Calculated properties

isolated neutral Hf–Hg diatomic system, lowest electronic state found, relative to the separate atoms by scalar-relativistic CCSD(T) (remark: not checked against measurements; lacks spin-orbit coupling, which matters here) → interatomic potential energy U(r) at r = 1.8 Å 11.76 eV, interatomic potential energy U(r) at r = 2 Å 5.230 eV, interatomic potential energy U(r) at r = 2.2 Å 2.106 eV, interatomic potential energy U(r) at r = 2.4 Å 0.678 eV, interatomic potential energy U(r) at r = 2.6 Å 0.076 eV, interatomic potential energy U(r) at r = 2.8 Å -0.137 eV